| Crystal | Symmetry | System | Method | Quadrupole coupling eQVzz/h of ⁹¹Zr [MHz] | Field-gradient asymmetry η | Net spin on the atom (in its Voronoi cell) [electrons] | Net s spin on the atom (in its PAW sphere) [electrons] | Net p spin on the atom (in its PAW sphere) [electrons] | Net d spin on the atom (in its PAW sphere) [electrons] |
|---|---|---|---|---|---|---|---|---|---|
| monoclinic ZrO2 | P2_1/c | complex of Ga substituting for Zr and C substituting for O, charge +2, spin 1/2, on the O site with 3 Zr at a mean 2.09 Å, about C1 symmetry, nucleus: Zr with 7 O at 2.05 to 2.30 Å, 3.47 Å from the atom with the most spin | HSE06 | -44.3 | 0.24 | 0.011 | 0.003 | 0.001 | 0.008 |